The (131) surface of Ti5TaC6 (titanium tantalum carbide) (C2/m) was studied in r2SCAN meta-GGA, where its workfunction equals 4.17 eV.
Within r2SCAN meta-GGA, PdGa2S4 (palladium gallium sulfide) (P2/c) is found to have a maximum local magnetic moment of 0.80 Bohr magnetons, a magnetization of 0.00 T and a magnetic energy difference ΔE = E_other − EFM (lowest-energy other order) of -84 meV per magnetic atom.
Within r2SCANh, PdIn14Ge6S28 (P-1) is found to have an enthalpy of formation of -0.57 eV/atom.
Within r2SCAN+rVV10, Ru3In2Sb5 (ruthenium indium antimonide) (I4/mmm) is found to have a ρ of 9.18 g/cm³, an energy of cohesion of 4.14 eV/atom and a D(EF) of 0.134 per eV per atom.